Simulation summary

We ran r2SCAN meta-GGA on U₃P₂S in P3̄m1, trigonal and found that its largest atomic magnetic moment is 2.32 μB, its μ0M is 0.69 T, its modulus of the electron spin polarization P(EF) is 10 % and its energetic preference for ferromagnetism over the lowest-lying alternative ordering is 35 meV per magnetic atom.